Computed values

[rev-vdW-DF2] atomic Ru adsorbed on Ru/Si-terminated CsCl-type RuSi(110): shortest adsorbate-to-substrate Ru–Si bond distance = 2.26 Å, shortest bond from adsorbate Ru to surface Ru = 2.63 Å